formula; case; method; remark; result
V_O filled by two H in amorphous In-Ga-Zn-O, In:Ga:Zn = 1:1:4; site average; r2SCAN + transition-state theory; "a learned potential made the glass; not checked against measurements"; "common logarithm of the lowest-barrier rate per second for one of two metal-bound H moving to form a hydroxyl, the other H staying on metal, q = 0, 100 °C -4.9; common logarithm of the lowest-barrier rate per second for one of two metal-bound H moving to form a hydroxyl, the other H staying on metal, q = 0, 250 °C 0.1; common logarithm of the lowest-barrier rate per second for one of two metal-bound H moving to form a hydroxyl, the other H staying on metal, q = 0, 400 °C 3.0"
H_i in a-In-Nb-O (In:Nb = 5:1); site average; HSE06 + transition-state theory with r2SCAN prefactors; "a learned potential made the glass; not checked against measurements; only 4 of 12 sites gave a value; in r2SCAN it would probably ionise first at some sites"; "order of magnitude (log10) of the per-second rate of the lowest-barrier hop from H on metal to hydroxyl at 100 °C, charge -1 1.5; order of magnitude (log10) of the per-second rate of the lowest-barrier hop from H on metal to hydroxyl at 250 °C, charge -1 4.9; order of magnitude (log10) of the per-second rate of the lowest-barrier hop from H on metal to hydroxyl at 400 °C, charge -1 6.8"
F on O's site in amorphous In-Ga-Zn oxide (In:Ga:Zn = 2:3:1); mean over sites; DD-PBE0 + transition-state theory with r2SCAN prefactors; "a learned potential made the glass; not checked against measurements; a lower hop is often missed; one hop doesn't show how mobile it is"; "log10(rate/s⁻¹) of the lowest-barrier F hop to a new site, q = +1, T = 100 °C -8.6; log10(rate/s⁻¹) of the lowest-barrier F hop to a new site, q = +1, T = 250 °C -2.4; log10(rate/s⁻¹) of the lowest-barrier F hop to a new site, q = +1, T = 400 °C 1.0"
H_i in a-In-Sn-O (In:Sn = 5:1); site average; DD-PBE0 + transition-state theory with r2SCAN prefactors; "a learned potential made the glass; not checked against measurements; in r2SCAN it would probably ionise first at most sites; a larger cell would probably lower r2SCAN's barrier at some sites"; "base-10 logarithm of the transition-state-theory rate (per second) of the lowest-barrier H hop between metal neighbors, q = -1, 100 °C 2.4; base-10 logarithm of the transition-state-theory rate (per second) of the lowest-barrier H hop between metal neighbors, q = -1, 250 °C 5.6; base-10 logarithm of the transition-state-theory rate (per second) of the lowest-barrier H hop between metal neighbors, q = -1, 400 °C 7.4"
Cl_i in a-In-Ga-O (In:Ga = 1:1); site average; HISS + transition-state theory with r2SCAN prefactors; "a learned potential made the glass; not checked against measurements; a lower hop is often missed; one hop doesn't show how mobile it is"; "log10(rate/s⁻¹) of the lowest-barrier Cl hop to a new site, q = -1, T = 100 °C -7.6; log10(rate/s⁻¹) of the lowest-barrier Cl hop to a new site, q = -1, T = 250 °C -1.7; log10(rate/s⁻¹) of the lowest-barrier Cl hop to a new site, q = -1, T = 400 °C 1.6"
H_i in a-In-Sb-O (In:Sb = 5:1); site average; DD-PBE0 + transition-state theory with r2SCAN prefactors; "a learned potential made the glass; not checked against measurements; in r2SCAN it would probably ionise first at some sites"; "base-10 logarithm of the transition-state-theory rate (per second) of the lowest-barrier H hop between metal neighbors, q = -1, 100 °C 5.7; base-10 logarithm of the transition-state-theory rate (per second) of the lowest-barrier H hop between metal neighbors, q = -1, 250 °C 7.8; base-10 logarithm of the transition-state-theory rate (per second) of the lowest-barrier H hop between metal neighbors, q = -1, 400 °C 9.0"
an O vacancy holding one H in amorphous In-W-Zn oxide (In:W:Zn = 3:1:2); mean over sites; HISS + transition-state theory with r2SCAN prefactors; "a learned potential made the glass; not checked against measurements"; "base-10 logarithm of the transition-state-theory rate (per second) of the lowest-barrier H hop between metal neighbors, q = +1, 100 °C -5.3; base-10 logarithm of the transition-state-theory rate (per second) of the lowest-barrier H hop between metal neighbors, q = +1, 250 °C -0.2; base-10 logarithm of the transition-state-theory rate (per second) of the lowest-barrier H hop between metal neighbors, q = +1, 400 °C 2.6"
H_i in a-Ga-Zn-O (Ga:Zn = 2:1); site average; HSE06 + transition-state theory with r2SCAN prefactors; "a learned potential made the glass; not checked against measurements"; base-10 logarithm of the transition-state-theory rate (per second) of the lowest-barrier H hop between metal neighbors, q = -1, 100 °C 1.9
interstitial H in amorphous In-Si oxide (In:Si = 5:1); mean over sites; HISS + transition-state theory with r2SCAN prefactors; "a learned potential made the glass; not checked against measurements; only 6 of 18 sites gave a value; in r2SCAN it would probably ionise first at some sites; a larger cell would probably lower r2SCAN's barrier at some sites"; "order of magnitude (log10) of the per-second rate of the lowest-barrier hop from H on metal to hydroxyl at 100 °C, charge -1 -0.8; order of magnitude (log10) of the per-second rate of the lowest-barrier hop from H on metal to hydroxyl at 250 °C, charge -1 3.2; order of magnitude (log10) of the per-second rate of the lowest-barrier hop from H on metal to hydroxyl at 400 °C, charge -1 5.5"
O vacancy occupied by a single H atom in amorphous Al-Sn-Zn-O (Al:Sn:Zn = 1:2:4); site average; DD-PBE0 + transition-state theory with r2SCAN prefactors; "a learned potential made the glass; not checked against measurements"; "base-10 logarithm of the transition-state-theory rate (per second) of the lowest-barrier H hop between metal neighbors, q = +1, 100 °C -8.9; base-10 logarithm of the transition-state-theory rate (per second) of the lowest-barrier H hop between metal neighbors, q = +1, 250 °C -2.6; base-10 logarithm of the transition-state-theory rate (per second) of the lowest-barrier H hop between metal neighbors, q = +1, 400 °C 0.8"
F on O's site in amorphous In-Ga-Zn oxide (In:Ga:Zn = 4:1:1); mean over sites; DD-PBE0 + transition-state theory with r2SCAN prefactors; "a learned potential made the glass; not checked against measurements; a lower hop is often missed; one hop doesn't show how mobile it is"; "log10(rate/s⁻¹) of the lowest-barrier F hop to a new site, q = +1, T = 100 °C -8.8; log10(rate/s⁻¹) of the lowest-barrier F hop to a new site, q = +1, T = 250 °C -2.5; log10(rate/s⁻¹) of the lowest-barrier F hop to a new site, q = +1, T = 400 °C 1.0"
Cl_i in a-In-Ga-O (In:Ga = 1:5); site average; DD-PBE0 + transition-state theory with r2SCAN prefactors; "a learned potential made the glass; not checked against measurements; a lower hop is often missed; one hop doesn't show how mobile it is"; "log10(rate/s⁻¹) of the lowest-barrier Cl hop to a new site, q = -1, T = 100 °C -4.5; log10(rate/s⁻¹) of the lowest-barrier Cl hop to a new site, q = -1, T = 250 °C 0.5; log10(rate/s⁻¹) of the lowest-barrier Cl hop to a new site, q = -1, T = 400 °C 3.3"
H_i in a-In-Ga-Zn-O (In:Ga:Zn = 5:1:6); site average; HISS + transition-state theory with r2SCAN prefactors; "a learned potential made the glass; not checked against measurements; leaves out hops that are too fast for the theory, which lowers the mean"; log₁₀ Γ (Γ in s⁻¹), minimum-barrier O-to-O proton hop, charge +1, T = 400 °C 8.3
an O vacancy in amorphous Sn-Zn oxide (Sn:Zn = 1:2); mean over sites; r2SCAN + transition-state theory; "a learned potential made the glass; not checked against measurements"; "common logarithm of the vacancy jump frequency in s⁻¹ over the lowest barrier, charge state +2, at 100 °C 6.4; common logarithm of the vacancy jump frequency in s⁻¹ over the lowest barrier, charge state +2, at 250 °C 8.3; common logarithm of the vacancy jump frequency in s⁻¹ over the lowest barrier, charge state +2, at 400 °C 9.3"
amorphous In-Zn-O (In:Zn = 1:3) containing one interstitial H2 molecule; averaged over sites neighbouring voids; HSE06 (relaxed in HSE06) + transition-state theory with r2SCAN prefactors; "a learned potential made the glass; not checked against measurements"; log10 of the lowest-barrier hop rate per second for H2 migration, charge 0, at 100 °C 0.5
vacant O site in amorphous Sn–Zn oxide (Sn:Zn = 1:1); site average; HSE06 + transition-state theory with r2SCAN prefactors; "a learned potential made the glass; not checked against measurements"; "common logarithm of the vacancy jump frequency in s⁻¹ over the lowest barrier, charge state +2, at 100 °C 5.8; common logarithm of the vacancy jump frequency in s⁻¹ over the lowest barrier, charge state +2, at 250 °C 7.8; common logarithm of the vacancy jump frequency in s⁻¹ over the lowest barrier, charge state +2, at 400 °C 9.0"
H_i in a-In-Ga-Mg-O (In:Ga:Mg = 1:1:1); site average; HSE06 (relaxed in HSE06) + transition-state theory with r2SCAN prefactors; "a learned potential made the glass; not checked against measurements; only 9 of 18 sites gave a value; a larger cell would probably lower r2SCAN's barrier at some sites"; "order of magnitude (log10) of the per-second rate of the lowest-barrier hop from H on metal to hydroxyl at 100 °C, charge -1 -1.4; order of magnitude (log10) of the per-second rate of the lowest-barrier hop from H on metal to hydroxyl at 250 °C, charge -1 2.8; order of magnitude (log10) of the per-second rate of the lowest-barrier hop from H on metal to hydroxyl at 400 °C, charge -1 5.1"
F_i in a-In-Ga-Zn-O (In:Ga:Zn = 3:2:1); site average; HSE06 (relaxed in HSE06) + transition-state theory with r2SCAN prefactors; "a learned potential made the glass; not checked against measurements; a lower hop is often missed; one hop doesn't show how mobile it is"; "log10(rate/s⁻¹) of the lowest-barrier F hop to a new site, q = -1, T = 100 °C -0.1; log10(rate/s⁻¹) of the lowest-barrier F hop to a new site, q = -1, T = 250 °C 3.6; log10(rate/s⁻¹) of the lowest-barrier F hop to a new site, q = -1, T = 400 °C 5.7"
Cl occupying the oxygen site in amorphous 3:1:1 In-Ga-Zn oxide; site average; HISS + transition-state theory with r2SCAN prefactors; "a learned potential made the glass; not checked against measurements; a lower hop is often missed; one hop doesn't show how mobile it is"; "log10(rate/s⁻¹) of the lowest-barrier Cl hop to a new site, q = +1, T = 100 °C -11.4; log10(rate/s⁻¹) of the lowest-barrier Cl hop to a new site, q = +1, T = 250 °C -4.4; log10(rate/s⁻¹) of the lowest-barrier Cl hop to a new site, q = +1, T = 400 °C -0.6"
an O vacancy holding one H in amorphous In-Ga-Zn oxide (In:Ga:Zn = 4:2:3); mean over sites; HISS + transition-state theory with r2SCAN prefactors; "a learned potential made the glass; not checked against measurements; in r2SCAN it would probably ionise first at some sites"; "base-10 logarithm of the transition-state-theory rate (per second) of the lowest-barrier H hop between metal neighbors, q = +1, 100 °C -11.1; base-10 logarithm of the transition-state-theory rate (per second) of the lowest-barrier H hop between metal neighbors, q = +1, 250 °C -4.1; base-10 logarithm of the transition-state-theory rate (per second) of the lowest-barrier H hop between metal neighbors, q = +1, 400 °C -0.3"
interstitial H in amorphous Ga-Sn-Zn oxide (Ga:Sn:Zn = 1:2:4); mean over sites; HSE06 (relaxed in HSE06) + transition-state theory with r2SCAN prefactors; "a learned potential made the glass; not checked against measurements; a larger cell would probably lower r2SCAN's barrier at some sites"; "order of magnitude (log10) of the per-second rate of the lowest-barrier hop from H on metal to hydroxyl at 100 °C, charge -1 2.7; order of magnitude (log10) of the per-second rate of the lowest-barrier hop from H on metal to hydroxyl at 250 °C, charge -1 5.7; order of magnitude (log10) of the per-second rate of the lowest-barrier hop from H on metal to hydroxyl at 400 °C, charge -1 7.5"
one H atom captured by and sitting in an O vacancy of amorphous InGaZnO4; site average; HISS + transition-state theory with r2SCAN prefactors; "a learned potential made the glass; not checked against measurements; in r2SCAN it would probably ionise first at some sites"; "base-10 logarithm of the transition-state-theory rate (per second) of the lowest-barrier H hop between metal neighbors, q = +1, 100 °C -12.9; base-10 logarithm of the transition-state-theory rate (per second) of the lowest-barrier H hop between metal neighbors, q = +1, 250 °C -5.4; base-10 logarithm of the transition-state-theory rate (per second) of the lowest-barrier H hop between metal neighbors, q = +1, 400 °C -1.3"
H_i in a-In-W-O (In:W = 14:1); site average; HSE06 (relaxed in HSE06) + transition-state theory with r2SCAN prefactors; "a learned potential made the glass; not checked against measurements; in r2SCAN it would probably ionise first at most sites"; "base-10 logarithm of the transition-state-theory rate (per second) of the lowest-barrier H hop between metal neighbors, q = -1, 100 °C 0.8; base-10 logarithm of the transition-state-theory rate (per second) of the lowest-barrier H hop between metal neighbors, q = -1, 250 °C 4.3; base-10 logarithm of the transition-state-theory rate (per second) of the lowest-barrier H hop between metal neighbors, q = -1, 400 °C 6.3"
F occupying the oxygen site in amorphous 1:3:6 In-Ga-Zn oxide; site average; HSE06 + transition-state theory with r2SCAN prefactors; "a learned potential made the glass; not checked against measurements; a lower hop is often missed; one hop doesn't show how mobile it is"; "log10(rate/s⁻¹) of the lowest-barrier F hop to a new site, q = +1, T = 100 °C -5.6; log10(rate/s⁻¹) of the lowest-barrier F hop to a new site, q = +1, T = 250 °C -0.3; log10(rate/s⁻¹) of the lowest-barrier F hop to a new site, q = +1, T = 400 °C 2.6"
F on O's site in amorphous In-Zn oxide (In:Zn = 5:1); mean over sites; DD-PBE0 + transition-state theory with r2SCAN prefactors; "a learned potential made the glass; not checked against measurements; a lower hop is often missed; one hop doesn't show how mobile it is"; "log10(rate/s⁻¹) of the lowest-barrier F hop to a new site, q = +1, T = 100 °C -8.4; log10(rate/s⁻¹) of the lowest-barrier F hop to a new site, q = +1, T = 250 °C -2.4; log10(rate/s⁻¹) of the lowest-barrier F hop to a new site, q = +1, T = 400 °C 0.9"
an O vacancy holding one H in amorphous Ga-Zn oxide (Ga:Zn = 5:1); mean over sites; HSE06 + transition-state theory with r2SCAN prefactors; "a learned potential made the glass; not checked against measurements"; "base-10 logarithm of the transition-state-theory rate (per second) of the lowest-barrier H hop between metal neighbors, q = +1, 250 °C -1.4; base-10 logarithm of the transition-state-theory rate (per second) of the lowest-barrier H hop between metal neighbors, q = +1, 400 °C 1.8"
V_O filled by two H in amorphous In-Ga-Zn-O, In:Ga:Zn = 1:4:1; site average; r2SCAN + transition-state theory; "a learned potential made the glass; not checked against measurements"; "base-10 logarithm of the transition-state-theory rate (per second) of the lowest-barrier H hop between metal neighbors, q = 0, 100 °C 1.8; base-10 logarithm of the transition-state-theory rate (per second) of the lowest-barrier H hop between metal neighbors, q = 0, 250 °C 5.0"
V_O filled by two H in amorphous In-Ga-Zn-O, In:Ga:Zn = 10:1:1; site average; HSE06 (relaxed in HSE06) + transition-state theory with r2SCAN prefactors; "a learned potential made the glass; not checked against measurements; in r2SCAN it would probably ionise first at some sites; a larger cell would probably lower r2SCAN's barrier at most sites"; "common logarithm of the lowest-barrier rate per second for one of two metal-bound H moving to form a hydroxyl, the other H staying on metal, q = 0, 100 °C -4.7; common logarithm of the lowest-barrier rate per second for one of two metal-bound H moving to form a hydroxyl, the other H staying on metal, q = 0, 250 °C 0.4"
H_i in a-In-Sn-Zn-O (In:Sn:Zn = 4:1:1); site average; HSE06 (relaxed in HSE06) + transition-state theory with r2SCAN prefactors; "a learned potential made the glass; not checked against measurements; in r2SCAN it would probably ionise first at some sites; a larger cell would probably lower r2SCAN's barrier at some sites"; "base-10 logarithm of the transition-state-theory rate (per second) of the lowest-barrier H hop between metal neighbors, q = -1, 100 °C 3.5; base-10 logarithm of the transition-state-theory rate (per second) of the lowest-barrier H hop between metal neighbors, q = -1, 250 °C 6.3; base-10 logarithm of the transition-state-theory rate (per second) of the lowest-barrier H hop between metal neighbors, q = -1, 400 °C 7.8"
interstitial H in amorphous In-Ga oxide (In:Ga = 2:1); mean over sites; HISS + transition-state theory with r2SCAN prefactors; "a learned potential made the glass; not checked against measurements; only 9 of 32 sites gave a value; in r2SCAN it would probably ionise first at some sites; a larger cell would probably lower r2SCAN's barrier at most sites"; "order of magnitude (log10) of the per-second rate of the lowest-barrier hop from H on metal to hydroxyl at 100 °C, charge -1 -4.9; order of magnitude (log10) of the per-second rate of the lowest-barrier hop from H on metal to hydroxyl at 250 °C, charge -1 0.3"